Computed values

YAlInN3 in P3m1, (11-20) face, t_film = 8.1 Å | GGA-PBEsol | surface energy: 1.8 J/m²
TiRuIrAl in P4mm | GGA-PBEsol | bulk modulus: 239 GPa
matlockite-type lanthanum oxychloride, (100) face, t_film = 6.2 Å | PBE+D3(BJ) (remark: doubtful: it includes the strain energy of another functional's geometry) | surface energy: 0.9 J/m²
Sc4SnO8 in C2/m, neutral O vacancy (V(O)) (next to 1 Sc and 2 Sn), 26-site supercell | HSE06 | computed widest gap near the Fermi level: 2.615 eV | computed gap between filled and empty levels: 2.615 eV